{"formula": "La2BiO2", "sg": "I4/mmm", "case": "Li substituting for Bi, 1 in 5", "xc": "vdW-DF-cx", "remark": "doubtful: it includes the strain energy of another functional's geometry", "substitution energy E_sub [eV]": 1.52}
{"formula": "TiCu2", "sg": "P6/mmm", "case": "Zr substituting for Ti, 1 in 9", "xc": "GGA-PBEsol", "substitution energy E_sub [eV]": 0.06}